Computed values

Calculations on RuAl2 (space group I4/mmm) (-1.5% axial strain in the [110] direction) with GAM (remark: without LO-TO splitting) yield an ω_max(Γ) of 462 cm-1.
Calculations on Hg2SeTe (space group I-42d) with DFT (PBEsol) (remark: without LO-TO splitting) yield an ω_max(Γ) of 166 cm-1.